[collision-limit rate theory on ωB97M-V//ωB97X-D3(BJ)] homogeneous gas reaction in which Zr(CH3)Cl3 and Al(CH3)3 swap ligands to yield Zr(CH3)2Cl2 and Al(CH3)2Cl (remark: not checked against measurements; no saddle was found, and the real rate may be far lower): log10 of an upper bound on the fraction of collisions that lead to reaction at 100 °C in the high-pressure limit = -2.5, log10 of an upper bound on the fraction of collisions that lead to reaction at 200 °C in the high-pressure limit = -1.8, log10 of an upper bound on the fraction of collisions that lead to reaction at 300 °C in the high-pressure limit = -1.3, log10 of an upper bound on the fraction of collisions that lead to reaction at 400 °C in the high-pressure limit = -1.0
[collision-limit rate theory on ωB97M-V//ωB97X-D3(BJ)] gas-phase proton-transfer reaction Nb(CH3O)3F2 + CH3OH → Nb(CH3O)4F + HF (remark: this method missed its lab check on rates; no saddle was found, and the real rate may be far lower; a second search found a slower path, over a saddle): log10 of an upper bound on the fraction of collisions that lead to reaction at 100 °C in the high-pressure limit = -5.0, log10 of an upper bound on the fraction of collisions that lead to reaction at 200 °C in the high-pressure limit = -4.2, log10 of an upper bound on the fraction of collisions that lead to reaction at 300 °C in the high-pressure limit = -3.6, log10 of an upper bound on the fraction of collisions that lead to reaction at 400 °C in the high-pressure limit = -3.3
[collision-limit rate theory on ωB97M-V//ωB97X-D3(BJ)] the gas-phase insertion HfF4 + GeH2 → Hf(GeH2F)F3 (remark: this method missed its lab check on rates; no saddle was found, and the real rate may be far lower; may be far slower at low pressure; the bond is only partly broken in the product): log10 of an upper bound on the fraction of collisions that lead to reaction at 400 °C in the high-pressure limit = -0.1